Computed values

Q: What does r2SCAN with half a core hole give for a hydroxyl's O at interstitial H (charge +1) in a-InGaZnO₄ obtained at a quenching rate of 270 K ps⁻¹ (remark: such values missed their lab check; a learned potential made the glass; some sites include a lasting rearrangement of the glass)?
A: The centroid of the O K-edge absorption (over 528 to 548 eV, with 1 eV broadening, calibrated to ZnO's measured peak, mean over the 3 sites where it's bonded to 1 In and 1 Ga) is 540.23 eV, the centroid of the O K-edge absorption (over 528 to 548 eV, with 1 eV broadening, calibrated to ZnO's measured peak, mean over the 3 sites where it's bonded to 1 In, 1 Ga and 1 Zn) is 540.23 eV, the shift of the onset of the O K-edge absorption (relative to the same atom without the defect, mean over 16 sites) is 2.07 eV, the shift of the onset of the O K-edge absorption (relative to the same atom without the defect, lowest of 16 sites) is 1.48 eV, the shift of the onset of the O K-edge absorption (relative to the same atom without the defect, highest of 16 sites) is 2.87 eV and the scatter (1σ) of the shift of the onset of the O K-edge absorption (over 16 sites) is 0.44 eV.

Task: estimate the r2SCAN with a full core hole result for the O atom (of those within 4 Å) whose 1s level changes most at an O vacancy (charge +2) in non-crystalline In–Ga–Zn oxide with [In]:[Ga]:[Zn] = 3:1:1 (remark: such values missed their lab check; a learned potential made the glass; some sites aren't minima in HSE06; some sites include a lasting rearrangement of the glass).
Answer: centroid of the O K-edge absorption (over 528 to 548 eV, with 1 eV broadening, calibrated to ZnO's measured peak, mean over 16 sites) 538.39 eV, centroid of the O K-edge absorption (over 528 to 548 eV, with 1 eV broadening, calibrated to ZnO's measured peak, lowest of 16 sites) 537.80 eV, centroid of the O K-edge absorption (over 528 to 548 eV, with 1 eV broadening, calibrated to ZnO's measured peak, highest of 16 sites) 538.86 eV, scatter (1σ) of the centroid of the O K-edge absorption (over 16 sites) 0.26 eV, centroid of the O K-edge absorption (over 528 to 548 eV, with 1 eV broadening, calibrated to ZnO's measured peak, mean over the 3 sites where it's bonded to 2 In and 1 Ga) 538.28 eV and centroid of the O K-edge absorption (over 528 to 548 eV, with 1 eV broadening, calibrated to ZnO's measured peak, mean over the 3 sites where it's bonded to 3 In) 538.08 eV

Q: What does r2SCAN with half a core hole give for the O atom (of those within 4 Å) whose 1s level changes most at an O vacancy (charge 0) in non-crystalline In–Ga–Zn oxide with [In]:[Ga]:[Zn] = 4:1:1 (remark: such values missed their lab check; a learned potential made the glass; some sites may ionize in a larger cell; some sites aren't minima in HSE06; some sites include a lasting rearrangement of the glass)?
A: The centroid of the O K-edge absorption (over 528 to 548 eV, with 1 eV broadening, calibrated to ZnO's measured peak, highest of 12 sites) is 539.00 eV, the scatter (1σ) of the centroid of the O K-edge absorption (over 12 sites) is 0.30 eV, the shift of the onset of the O K-edge absorption (relative to the same atom without the defect, mean over 12 sites) is -0.36 eV, the shift of the onset of the O K-edge absorption (relative to the same atom without the defect, lowest of 12 sites) is -0.87 eV, the shift of the onset of the O K-edge absorption (relative to the same atom without the defect, highest of 12 sites) is 0.20 eV and the scatter (1σ) of the shift of the onset of the O K-edge absorption (over 12 sites) is 0.28 eV.